{"compound": "orthorhombic ordered Pd₃Te₀.₂₅Se₀.₂₅S₀.₅", "space_group": "No. 44", "method": "r2SCAN", "remark": "doubtful: it relaxed to a cell whose proportions differ from the given one's by over 8%", "bulk modulus [GPa]": 110}